At the r²SCAN level, an O atom (bonded to 1 In and 2 Ga; 3.72 Å from the defect) at interstitial H (charge +1; as a hydroxyl; nearest metals Ga at 2.3 Å, Ga at 2.5 Å, In at 2.7 Å, In at 3.1 Å and In at 3.3 Å) in amorphous In-Ga oxide (In:Ga = 2:1) (remark: not checked against measurements; a learned potential made the glass; includes a lasting rearrangement of the glass; without the cell's charged background, about 0.2 eV higher per unit of positive charge; with the core hole its sign may differ) shows an O 1s XPS binding energy shift (initial-state approximation) referenced to the mean of all O sites in the defect-free film of -0.29 eV and a change in the atom's initial-state O 1s binding energy on introducing the defect of -0.45 eV.